According to OFR2, ZrMg₂Ga [I4/mmm] (constrained to the ZrIn₂Ga lattice) has a density of states within about 0.2 eV of the Fermi level of 1.035 states/eV per atom and a mean Fermi velocity of 3.178 10⁵ m/s. According to PBEsol, HfZrRu₂Sb₂ [P4̄m2] has a density of states within about 0.2 eV of the Fermi level of 1.307 states/eV per atom. At the optB88-vdW level, TiWNiAl [F4̄3m] shows a density of states within about 0.2 eV of the Fermi level of 1.286 states/eV per atom, a mean Fermi velocity of 2.119 10⁵ m/s, a shear modulus (Hill average) of 41.61 GPa, a Young's modulus (Hill average) of 115.4 GPa, an elastic constant C11 of 208.8 GPa and an elastic constant C12 of 148.9 GPa. At the OFR2 level, MnNi5 [P-6m2] shows a density of states within about 0.2 eV of the Fermi level of 1.617 states/eV per atom, a spin polarisation near the Fermi level of -37.05 % and a largest spin moment on one atom of 1.725 μB. At the MS-PBEl level, Ag₂CuSn [Imm2] shows a density of states within about 0.2 eV of the Fermi level of 0.245 states/eV per atom and a mean Fermi velocity of 9.529 10⁵ m/s. At the WC level, PtNiCuAl3 [P3m1] (+2.4% uniaxial strain along [1-100]) shows a density of states within about 0.2 eV of the Fermi level of 0.255 states/eV per atom. According to r2SCAN, HfVGa [Imma] has a density of states within about 0.2 eV of the Fermi level of 0.922 states/eV per atom, a Drude plasma energy (mean over directions) of 3.161 eV and a resistivity times mean free path, ρλ (mean over directions) of 13.47 10⁻¹⁶ Ω m². At the HISS level, Hf₄AuSiC₂ [P6̄m2] shows a density of states within about 0.2 eV of the Fermi level of 0.369 states/eV per atom. According to r2SCAN, Ti₃MoIr₂ [Cmmm] has a density of states within about 0.2 eV of the Fermi level of 0.369 states/eV per atom, a Drude plasma energy (mean over directions) of 3.502 eV and a resistivity times mean free path, ρλ (mean over directions) of 19.08 10⁻¹⁶ Ω m². According to PBEsol, NbRu₂Zn [Fm3̄m] (P = 10 GPa) has a density of states within about 0.2 eV of the Fermi level of 0.837 states/eV per atom and a mean Fermi velocity of 3.598 10⁵ m/s. At the PBEsol level, Sn₅SSe₃Te [R3m] (constrained to the Ge₅SSe₃Te lattice) shows a density of states within about 0.2 eV of the Fermi level of 0.124 states/eV per atom. According to r2SCAN+rVV10, Ni₄InSb [C2/m] (constrained to the Ni₄AgSb lattice) has a density of states within about 0.2 eV of the Fermi level of 0.612 states/eV per atom.